DFT results

r2SCAN predicts that BaPd₂Au₁₀ (space group #69) has a per-atom electron population of the occupied Ba(5p) states of 6.0, an occupied Ba 5p band center relative to the Fermi level of -13.23 eV, a per-atom electron population of the occupied Pd(4d) states of 9.4, an occupied Pd 4d band center relative to the Fermi level of -2.36 eV, a per-atom electron population of the occupied Au(5d) states of 9.8 and an occupied Au 5d band center relative to the Fermi level of -4.07 eV.
r2SCAN gives Rh4IrPt7 (space group P-3m1) an absorptive part ε2 of the interband dielectric function averaged from 800 to 2500 nm of 70.
r2SCAN gives FeCoAlSi (space group #216) a magnetic moment per atom of 0.00 Bohr magnetons per atom.
r2SCAN+rVV10 predicts that Cs₂IrI₂Cl₄ (space group #139) has a Drude plasma energy ħΩ_p of 1.25 eV, an rms electron group velocity at EF of 1.98 ×10⁵ m/s, a ρλ of 65.3 ×10⁻¹⁶ Ω m², a lowest free-carrier plasma energy of 1.18 eV, a largest principal value of ωp of 1.38 eV and a ρλ product along the best axis of 51.8 ×10⁻¹⁶ Ω m².
r2SCAN gives CaPb₂PtO₆ (space group #65) a real part of the relative permittivity at 633 nm of 4.8 and an ε″(633 nm) of 4.8.
r2SCAN predicts that LaPdGa₃ (space group #107) has a per-atom electron population of the occupied La(5d) states of 2.1, an occupied La 5d band center relative to the Fermi level of -2.28 eV, a per-atom electron population of the occupied La(4f) states of 0.2, an occupied La 4f band center relative to the Fermi level of -1.57 eV, a per-atom electron population of the occupied Pd(4d) states of 9.2 and an occupied Pd 4d band center relative to the Fermi level of -3.49 eV.
r2SCAN+rVV10 gives SnVSe4 (space group C2/m) a magnetic moment per atom of 0.00 Bohr magnetons per atom.
r2SCAN+rVV10 predicts that TlHg₆Se₄Br₅ (space group #87) has a bulk modulus B of 26 GPa.